Computed values

LuTaO4 (space group P2/c), -0.75% uniaxial strain along [100]; DFT (PBE) (remark: doubtful: this method may have relaxed the cell to another structure than the given one); maximum first-shell bond length around oxygen: 2.183 angstrom
Hf1 O4 V1 (space group P21/c), -1.6% uniaxial strain parallel to [010]; DFT (PBEsol); maximum first-shell bond length around oxygen: 2.097 angstrom; mean strain normal to the load axis: 0.639 %
Cu1 O4 Se1 (space group Cmcm), -1.5% uniaxial strain parallel to [100]; DFT (PBEsol); maximum first-shell bond length around oxygen: 1.702 angstrom; mean strain normal to the load axis: 0.616 %
O1 Sn1 (space group Pmn21), (010) biaxial strain, ε = +2.4%; rVV10; maximum first-shell bond length around oxygen: 2.196 angstrom; strain perpendicular to the (010) plane: -1.298 %
O6 Pb2 Sn1 Ti1 (space group Pmm2); DFT (PBEsol); maximum first-shell bond length around oxygen: 2.144 angstrom
Ga3AlO6 (space group Cm), -0.8% uniaxial strain along [010]; DFT (PBE); maximum first-shell bond length around oxygen: 2.088 angstrom; mean strain normal to the load axis: 0.199 %
O6 Ti1 Zn2 Zr1 (space group C2/m), (001) biaxial strain, ε = -1%; DFT (PBE); maximum first-shell bond length around oxygen: 2.184 angstrom; strain perpendicular to the (001) plane: 0.822 %
Ge2 O6 Sn1 (space group C2), (001) biaxial strain, ε = -2.4%; DFT (r2SCAN); maximum first-shell bond length around oxygen: 1.950 angstrom
Nb3 O8 Ta1 (space group C2/m), external pressure of 5 GPa; DFT (PBEsol); maximum first-shell bond length around oxygen: 2.058 angstrom; volume strain ε_V: -1.840 %
Mg2 O3 Zn1 (space group Immm), (010) biaxial strain, ε = +1%; DFT (PBE); maximum first-shell bond length around oxygen: 2.194 angstrom; strain perpendicular to the (010) plane: -0.824 %
Ba2 Hf2 O5 S1 (space group Pmmm), external pressure of 6 GPa; DFT (PBE); maximum first-shell bond length around oxygen: 2.342 angstrom; volume strain ε_V: -4.184 %
orthorhombic tridymite (SiO2) (space group C2221), (001) biaxial strain, ε = -1%; DFT (PBE); maximum first-shell bond length around oxygen: 1.637 angstrom; strain perpendicular to the (001) plane: -0.028 %